Task: estimate the PBEsol result for wurtzite GaN with Zn on 12.5% of the cation sites and Si on 12.5% of the cation sites (stress-free, one quasi-random Ga36Zn6Si6N48 cell) (remark: not checked against measurements).
Answer: unit-cell edge length a 3.160 Å and cell parameter c 5.154 Å

Q: What does PBE0-D3(BJ)/SMD//B3LYP-D4 give for the aqueous cleavage of the Ge-Si bond of GeH(GeH3)(SiH3)-SiH3 (a cluster model of SiGe) by HF2⁻ (3 further explicit waters, etchant at 1 mol/L, direct path with no adduct) (remark: this method missed its lab check; ωB97M-V's barriers for Ge and SiGe are far above those from measured etch rates)?
A: The overall free-energy barrier ΔG‡ (25 °C, largest climb from the reactants or any earlier minimum) is 179.5 kJ mol⁻¹ and the log10 k (Eyring, per bond, k in s⁻¹, 25 °C, 1 M etchant) is -18.7.

Task: estimate the HSE06 ΔSCF on r2SCAN+rVV10 geometries result for a surface Ga atom (bonded to 3 O, and to N of the adsorbate; 1.0 Å below the adsorbate-free surface's top heavy atom) beside the adsorbed product of the step O-H* + Ti(NMe2)4 → O-Ti(NMe2)3* + HNMe2 on amorphous InGaZnO4 with 6.9 OH per nm² (coverage 0.86 per nm²) (remark: its lab check passed, but had no case like this; one small patch, and a learned potential made the glass; the surface is metastable, as it has a lower form; the product may have lower forms).
Answer: Ga 2p3/2 binding energy shift relative to the substrate peak 0.20 eV

Q: What does rev-vdW-DF2 give for AlH(CH3)2 on Al/Sc-terminated Al3Sc(111) (remark: this method missed its lab check; some starts fell apart, so it may be short-lived)?
A: The E_ads (negative if bound) is -1.62 eV and the E_f [reference phases: Al(s), CH4(g), H2(g)] is 0.17 eV.

Task: estimate the LAK on r2SCAN geometries result for an O atom (bonded to 1 In, 1 Ga and 2 Zn; 3.71 Å from the defect) at interstitial H (charge +1; as a hydroxyl; nearest metals Zn at 2.4 Å, Zn at 2.6 Å, In at 2.7 Å, In at 2.7 Å and In at 2.8 Å) in amorphous In-Ga-Zn-O (In:Ga:Zn = 2:2:1) (remark: such values missed their lab check; a learned potential made the glass).
Answer: NQCC C_Q for ¹⁷O -2.96 MHz

Task: estimate the r²SCAN result for a pair made of a N atom occupying an O lattice site and an O vacancy in monoclinic Ga2O3 (net charge -1, O site (CN = 4) + O site (CN = 3), symmetry C1).
Answer: d_min(N–Ga) at the defect 1.857 Å and net integrated spin magnetization 0 μB

Task: estimate the HSE06 result for Si on N's site next to interstitial O in beta-Si3N4 (P63/m) (charge 0, spin 1/2, on the N site with 3 Si at a mean 1.74 Å, about C1 symmetry, nucleus: N with 3 Si at 1.69 to 1.75 Å, 2.9 Å from the atom with the most spin) (remark: this charge is never the stable one).
Answer: local p-channel spin population (PAW-sphere projection) 0.024 electrons

Q: What does r2SCAN+rVV10 give for NF3 on fluorinated alpha-Al2O3(0001) with 15.3 bridge-bonded F per nm² (molecular adsorption, coverage 0.73 nm⁻²)?
A: The surface deformation energy is 0.00 eV, the adsorbate deformation energy is 0.00 eV, the adsorbate-surface interaction energy relative to the deformed fragments is -0.19 eV, the nonlocal dispersion contribution to the adsorption energy is -0.14 eV, the ZPE change on adsorption is 0.01 eV and the highest normal-mode wavenumber of the adsorbate in the harmonic approximation is 1044 1/cm.

Q: What does ωB97M-V//ωB97X-D3(BJ) give for gaseous MoO(OH)⁻ (triplet, anion of: hydroxooxomolybdenum) (remark: the singlet is spin-contaminated, so the true gap is probably about twice this)?
A: The singlet energy relative to the triplet (without ZPE) is 0.39 eV.

Q: What does r²SCAN give for monoclinic HfO2, space group P21/c (εxx = εyy = -3% referred to the polar phase's (001) plane, this phase's own lowest-energy orientation) (remark: not checked against measurements)?
A: The shortest axis of the pseudocubic unit cell is 4.879 Å, the median of the three pseudocubic lattice parameters is 5.089 Å and the long-axis lattice parameter of the pseudocubic cell is 5.412 Å.

Q: What does r2SCAN+rVV10 give for the reaction Si2H6(g) → SiH3* + SiH3* (dissociative adsorption) at two neighbouring rebonded atoms at a step's foot (bare Si and bare Si) on 2×1-reconstructed Si(001) with rebonded SB steps, otherwise H-terminated (slab model with a 4.73 nm² lateral cell)?
A: The Si-Si distance at the transition state (a bond that the reaction forms, shorter of two) is 2.89 Å, the Si-Si distance at the transition state (a bond that the reaction forms, longer of two) is 3.09 Å, the TS bond length of the Si–Si bond that is cleaved is 2.39 Å and the lower limit of the transition-state imaginary frequency is 250 1/cm.

Task: estimate the r2SCAN-D4//ωB97X-D3(BJ) result for the gas-phase DEA process e⁻ + In(NH2) → In + NH2⁻ (remark: not checked against measurements).
Answer: thermodynamic threshold (T = 0 K) 2.40 eV

Task: estimate the rev-vdW-DF2 result for I on Se's site in free-standing monolayer InSe.
Answer: charge state with the lowest formation energy at midgap EF 1 e

Q: What does RPBE//rev-vdW-DF2 give for the reaction AlCpI2* → AlI2* + (Cp)* on Al/Ir-terminated IrAl(110) (remark: further bonds break past the saddle)?
A: The Ea from the adsorbed reactant is 0.71 eV and the transition-state energy relative to the gas-phase reactant is -0.97 eV.

Task: estimate the rev-vdW-DF2 result for Sn-substituted W(110) (one host atom replaced in the top layer) (remark: this method missed its lab check on pure metals).
Answer: substitution energy E_sub (Sn from solid α-Sn, W to solid W) -1.33 eV and segregation energy relative to the equivalent site 4.4 Å below the surface (negative if this site is favored) -3.12 eV

Q: What does PBEsol give for randomly distributed C interstitials in Mo (Im-3m) (concentration of 3.0 per 100 host sites)?
A: The closest C···C contact is 2.85 Å, the shortest C–Mo distance is 1.95 Å and the closest Mo···Mo contact is 2.44 Å.

Q: What does DD-PBE0 on HSE06 geometries give for a Cu atom occupying a Si lattice site in sinoite (Si2N2O) (charge -2, spin 1/2, about C1 symmetry, nucleus: Cu with 1 O at 1.85 Å and 3 N at 1.89 to 2.02 Å, part of the defect and with the most spin) (remark: transition-metal guests' couplings missed their lab check; much of the isotropic part may be the PAW potential's error; the orbital term is left out, and may be large)?
A: The isotropic ⁶³Cu HFCC is -150 MHz.

Task: estimate the PBE0-D3(BJ)/SMD//B3LYP-D4 with no outer waters result for the aqueous-phase ligand exchange between [Si(OH)4] and H4SiO4 yielding [Si(H3SiO4)(OH)3] + H2O (ligand, in any protonation state: silicate) (remark: not checked against measurements, and ωB97M-V/SMD's mean absolute error on binding constants is 8.1 log units).
Answer: logarithmic equilibrium constant log K at 25 °C 0.6

Task: estimate the RPBE//rev-vdW-DF2 result for the (010) facet of ZrSi2 (Cmcm) (outer planes as cut: Si/Si/Zr/Si2 at depths of 0.0/1.6/2.3/4.5 Å, axes: 3.7 × 14.8 × 3.7 Å) (remark: not checked against measurements).
Answer: surface energy (at mid-range chemical potentials) 1.73 J m⁻²

Task: estimate the harmonic transition-state theory on RPBE//rev-vdW-DF2 result for the dissociation of adsorbed CH3F into adsorbed CH3 and F on Cu(111) (remark: the reactant is unbound in this method, so this means little).
Answer: lg(k_fwd/s⁻¹) at 200 °C -1.3, lg(k_fwd/s⁻¹) at 300 °C 1.3 and lg(k_fwd/s⁻¹) at 400 °C 3.1

Task: estimate the scalar-relativistic Hartree-Fock result for a free pair of neutral bromine and lanthanum atoms (lowest-energy electronic solution found, vs. two non-interacting atoms) (remark: not checked against measurements).
Answer: two-body interaction energy at 2.2 Å separation -0.686 eV and two-body interaction energy at 2.4 Å separation -2.713 eV

Q: What does transition-state theory on r2SCAN+rVV10 give for the reaction Hf(NEtMe)4 → C12H31HfN4* + H* (by C-H scission; Hf(NEtMe)4 = tetrakis(ethylmethylamido)hafnium) on clean (0001) facet of Ru (in-plane cell area 1.01 nm², pressure of the gas 10 Pa) (remark: this method missed its lab check on sticking probabilities; crowded by its periodic images)?
A: The log10(r_net / s⁻¹) per site at 150 °C, competing reactions neglected is 4.1, the log10(r_net / s⁻¹) per site at 250 °C, competing reactions neglected is 4.1, the log10(r_net / s⁻¹) per site at 350 °C, competing reactions neglected is 4.0 and the log10(r_net / s⁻¹) per site at 450 °C, competing reactions neglected is 4.0.

Task: estimate the r²SCAN result for substitutional Si on the Al sublattice at the Σ9 (221)/[1-10] STGB in CsCl-type NiAl (one Al atom replaced by solute per 0.74 nm² of GB, 2.2 Å from the boundary plane) (remark: not checked against measurements).
Answer: segregation energy E_seg (zero: solute substituting in bulk NiAl, negative: bound) -0.15 eV

Task: estimate the r2SCAN+rVV10 result for trimethoxy(phenyl)silane adsorbed on methylated amorphous SiO2 with 2.8 Si-CH3/nm² and 1.4 OH/nm² (model of SiOCH) (1.45 nm² of surface per supercell) (remark: one patch of a glass that a learned potential made; the slab may have a lower form).
Answer: nearest-neighbour distance from the molecule's O to surface H 1.76 Å and net Bader charge of the adsorbed molecule 0.05 e